ordered Sr0.25Ca0.75Te0.5S0.5 (space group Cmmm)
functional: r2SCAN
m_e*: 0.36 m_e

Rb4PdPtH4 (space group Cmmm)
functional: r2SCAN
m_e*: 0.36 m_e

LiSrSb (space group P4/nmm)
functional: r2SCAN+SOC
remark: doubtful
m_e*: 0.54 m_e

TaIrSi (space group F-43m)
functional: AK13
m_e*: 0.27 m_e

ZrRuFeSi (space group F-43m)
functional: PBEsol
remark: doubtful: the gap is so narrow that the bands may be inverted
m_e*: 0.54 m_e

double half-Heusler Ti2Ni2InSb
functional: r2SCAN+rVV10
remark: doubtful
m_e*: 0.75 m_e

PbCd2SeS2 (space group Cm)
functional: r2SCAN
m_e*: 0.57 m_e

LiCa2SbO (space group P4/mmm)
functional: TASK
m_e*: 0.20 m_e

CuHg2GaS4 (space group I-42m)
functional: r2SCAN
remark: doubtful: the gap is so narrow that the bands may be inverted
m_e*: 0.05 m_e

Mg4Te7O (space group R3)
functional: LDA
remark: doubtful: the gap is so narrow that the bands may be inverted
m_e*: 0.48 m_e

LaSeO (space group I4/mmm)
functional: r2SCAN
m_e*: 0.55 m_e

AgIn3P2Se2 (space group P-4m2)
functional: r2SCAN+D3(BJ)
m_e*: 0.06 m_e

Cs2RbBr3F6 (space group C2/m)
functional: PBEsol
m_e*: 1.13 m_e

Mg2ZrO4 (space group C2/m)
functional: TM
m_e*: 0.67 m_e

ordered MgIn1.5Ga0.5O4 (space group R-3m)
functional: PBEsol
m_e*: 0.25 m_e

ordered Cs0.25Rb0.25Li0.5Br0.25Cl0.75 (space group Cm)
functional: r2SCAN
m_e*: 0.45 m_e

Sr2Sn4Sb3As (space group Cm)
functional: r2SCAN
remark: doubtful: the gap is so narrow that the bands may be inverted
m_e*: 0.20 m_e

SrCa2Sb2 (space group P-3m1)
functional: PBEsol
m_e*: 0.54 m_e

BaPbPtO3 (space group C2/m)
functional: r2SCAN
remark: doubtful
m_e*: 0.45 m_e

InC3O6H3 (space group R3m)
functional: HLE16
m_e*: 0.72 m_e

P2Te2O7 (space group C2/m)
functional: r2SCAN
remark: doubtful
m_e*: 0.68 m_e

ZnHfO3 (space group R-3)
functional: LDA
m_e*: 0.40 m_e

ScGe2TaO6 (space group Amm2)
functional: PBEsol
m_e*: 0.55 m_e

Rb4K2OTe2 (space group I4/mmm)
functional: PBEsol
m_e*: 0.26 m_e